DFT results

Be incorporated on the Al sublattice in B2 RuAl (space group Pm-3m) (with 12.5% beryllium) was studied in MS2 (remark: doubtful), where its mean density of states in a window of roughly ±0.4 eV centred on EF equals 0.816 states/eV per atom. Within HSE06+D3(BJ), Se incorporated on the S sublattice (site 2 of 3) in monoclinic PtTa2S6 (space group C2/m) (1/18 substitution) is found to have a substitutional energy of 0.50 eV. Within r2SCAN+SOC, Ca2ScPd3 (space group P4/mmm) is found to have a calculated E_gap of 0.00 eV. Within PBEsol, the trigonal TaCrN(10-10) surface (space group P31m) (8.7 Å thick) is found to have an E_vac − EF of 4.04 eV. S incorporated on the N sublattice (site 2 of 2) in triclinic Ta2WCN2 (space group P1) (1/12 substitution) was studied in LDA, where its mean density of states in a window of roughly ±0.4 eV centred on EF equals 0.213 states/eV per atom. Ni incorporated on the Pt sublattice (10-fold site) in tetragonal Pt8Al21 (space group I41/a) (1/16 substitution) was studied in PBEsol, where its mean density of states in a window of roughly ±0.4 eV centred on EF equals 0.216 states/eV per atom. Within PET-MAD-S 1.6 (machine-learned potential), monoclinic CsAu2F7 (space group C2/c) is found to have a formation energy from the elements of -1.65 eV/atom. Within r2SCAN+rVV10, a 2D form of monoclinic BiTe2 (space group C2/m) (2-layer-thick film) is found to have an electron affinity (EA) of 3.91 eV.